Computed values

1. In3Ga3As2Sb4 (space group C222), 1 + 1 superlattice: SOGGA computed bandgap 0.00 eV